Computed values

| Crystal | Space group | Case | Theory | Remark | Result |
|---|---|---|---|---|---|
| BeCd$_{2}$SeTe$_{2}$ | No. 156 | - | LDA | - | C$_{13}$ 38.21 GPa; C$_{33}$ 105.6 GPa; C$_{44}$ 15.62 GPa; VRH Poisson's ratio 0.374; polycrystalline longitudinal sound velocity 3.470 km s⁻¹; transverse wave speed c$_{T}$ in a polycrystalline solid 1.555 km s⁻¹ |
| Ba$_{2}$GeMg$_{4}$Si$_{3}$Sr$_{2}$ | No. 107 | - | PBEsol | - | bulk modulus B 41 GPa |
| KNS$_{3}$ | No. 160 | - | PET-MAD-S 1.6 (machine-learned potential) | - | C$_{11}$ 34.48 GPa; C$_{12}$ 12.33 GPa; C$_{13}$ -0.06 GPa; C$_{33}$ 12.99 GPa; C$_{44}$ -1.36 GPa |
| Sr2HgI4 | R-3m | - | rVV10 | - | atomic volume 44.7 Å³/atom |
| scandium gallium nitride (ScGa$_{5}$N$_{6}$) | No. 115 | - | r2SCAN | - | hole effective mass (harmonic mean over directions) 0.684 m0 |
| magnesium carbide (Mg$_{2}$C$_{3}$) | No. 12 | uniaxial [001] strain of +3.6%, laterally clamped | LDA | - | theoretical minimum direct energy gap 2.055 eV |
| magnesium zinc oxide (Mg$_{3}$Zn$_{2}$O$_{5}$) | No. 12 | - | MACE-MPA-0 (machine-learned potential) | - | atomic volume 9.9 Å³/atom |
| W-Mo-Al compound W$_{3}$Mo$_{3}$Al$_{2}$ | No. 115 | - | r2SCAN+SOC | - | N(E) within ~0.2 eV of E$_{F}$ 0.800 states/eV per atom |
| NaCd2InSe4 | I-42m | - | r2SCAN | - | mass per unit volume 4.751 g/cc; average distance from each atom to its closest neighbor 2.640 Å; a-axis lattice constant 6.332 Å; c 11.83 Å; avg. distance from Se to its 4 NNs 2.685 Å |
| Co-Au-Bi compound CoAuBi$_{3}$ | No. 11 | ε$_{biax}$ = -1% in the (001) plane | r2SCAN | - | atomic volume 24.6 Å³/atom |
| AlBrClI | No. 1 | - | HSE06+D3(BJ) | - | atomic volume 27.6 Å³/atom |
| titanium tantalum aluminum carbide (Ti$_{3}$Ta$_{3}$Al$_{2}$C$_{4}$) | No. 156 | - | LDA | doubtful: it includes the strain energy of another functional's geometry | ΔE$_{f}$ -0.80 eV atom⁻¹ |
| MoS$_{3}$TeW | No. 156 | - | HSE06+D3(BJ) | without LO-TO splitting | maximum zone-center phonon frequency (no LO-TO splitting) 488 cm-1 |
| Br$_{2}$Cl$_{4}$InLiNa$_{2}$ | No. 1 | +1.6% axial strain in the [100] direction | r2SCAN | without LO-TO splitting | maximum zone-center phonon frequency (no LO-TO splitting) 268 cm-1 |
| IrPt2Ag | Pmmm | - | vdW-DF-cx | without LO-TO splitting | maximum zone-center phonon frequency (no LO-TO splitting) 200 cm-1 |
| AsBi$_{3}$P$_{2}$ | No. 8 | - | vdW-DF3-opt2 | - | theoretical band gap E$_{g}$ 0.00 eV |
| GeIn$_{2}$PbTe$_{2}$ | No. 8 | ε$_{biax}$ = +2% in the (001) plane | LDA | - | theoretical band gap E$_{g}$ 0.00 eV |
| Cs$_{5}$K$_{3}$S$_{2}$Se$_{2}$ | No. 8 | +1.2% axial strain in the [100] direction | r2SCAN | - | lowest optical-branch frequency at the BZ center (negative for an imaginary mode) 33.34 cm-1; ⟨ε$_{∞}$⟩ 3.208; orientationally averaged refractive index in the long-wavelength limit 1.791 |
| calcium indium sulfide (Ca$_{2}$In$_{2}$S$_{5}$) | No. 164 | - | r2SCAN+D3(BJ) | - | average electron effective mass 0.23 m0 |
| Ca$_{3}$Cd$_{2}$Se$_{4}$Te | No. 8 | - | PBEsol | - | average electron effective mass 0.49 m0 |
| Rb2NaTcO4 | I-4 | - | MACE-MPA-0 (machine-learned potential) | - | G$_{VRH}$ 12.64 GPa; polycrystalline Young's modulus (Hill) 33.58 GPa; C$_{11}$ 68.30 GPa; C$_{12}$ 20.49 GPa; C$_{13}$ 24.41 GPa; C$_{33}$ 34.16 GPa |
| Cs2Al2P2S | C2/m | -1% biaxial strain in the (001) plane | HSE06 | without LO-TO splitting | maximum zone-center phonon frequency (no LO-TO splitting) 448 cm-1 |
| AlAs$_{4}$B$_{2}$Ga | No. 6 | - | SCAN | doubtful: it includes the strain energy of another functional's geometry | ΔE$_{f}$ -0.05 eV atom⁻¹ |
| rubidium thallium chloride (Rb$_{3}$TlCl$_{4}$) | No. 139 | ε$_{biax}$ = +1.5% in the (100) plane | r2SCAN | - | c 13.32 Å; mass per unit volume 3.450 g/cc; average distance from each atom to its closest neighbor 3.268 Å; minimum distance from Tl to its nearest neighbors 3.268 Å; largest Tl–ligand distance in the first coordination shell 3.331 Å; strain component in the direction normal to (100) -0.404 % |
| PRb$_{2}$SbSn$_{2}$ | No. 156 | - | optB86b-vdW | - | average electron effective mass 0.28 m0 |
| rubidium silver titanium selenide (Rb$_{2}$Ag$_{2}$TiSe$_{4}$) | No. 21 | - | PET-MAD-S 1.6+D3(BJ) (machine-learned potential) | - | atomic volume 28.1 Å³/atom |
| As$_{2}$STe$_{2}$ | No. 166 | - | LDA (VWN) | doubtful | hole effective mass (harmonic mean over directions) 0.337 m0 |
| cesium silver lead fluoride (Cs$_{2}$AgPbF$_{6}$) | No. 225 | - | PBEsol | - | atomic volume 19.3 Å³/atom |
| Hf-Pd-Hg compound Hf$_{4}$PdHg | No. 123 | - | BLYP | - | C$_{33}$ 120.4 GPa; C$_{44}$ 56.64 GPa; VRH Poisson's ratio 0.339; polycrystalline longitudinal sound velocity 3.501 km s⁻¹; transverse wave speed c$_{T}$ in a polycrystalline solid 1.727 km s⁻¹; Θ$_{D}$ (elastic) 207.1 K |
| titanium vanadium aluminum carbide (TiV$_{4}$AlC$_{2}$) | No. 187 | - | MACE-MPA-0 (machine-learned potential) | - | atomic volume 12.4 Å³/atom |
| HgNa$_{2}$S$_{2}$Se$_{2}$Sn | No. 5 | - | N12 | doubtful: it includes the strain energy of another functional's geometry | ΔE$_{f}$ -0.59 eV atom⁻¹ |
| silver lutetium bromide (Ag$_{3}$LuBr$_{6}$) | No. 146 | - | SevenNet-l3i5 (machine-learned potential) | - | C$_{44}$ 2.83 GPa; VRH Poisson's ratio 0.438; polycrystalline longitudinal sound velocity 2.674 km s⁻¹; transverse wave speed c$_{T}$ in a polycrystalline solid 0.887 km s⁻¹; Θ$_{D}$ (elastic) 97.57 K |